Computed values

DFT (r2SCAN) run on Tl₃Ho₅ (114) surface in I4/mcm finished: surface energy per unit area = 1.13 J m-2
r2SCAN+rVV10 run on PbSi₃ (110) surface in P4̄m2 finished: surface energy per unit area = 0.94 J m-2
DFT (r2SCAN) run on HfZr3O in R-3, (0001) surface finished: surface energy per unit area = 1.90 J m-2
DFT (r2SCAN) run on Fe₃Mn₅ (001) surface in Cmmm finished: surface energy per unit area = 2.02 J m-2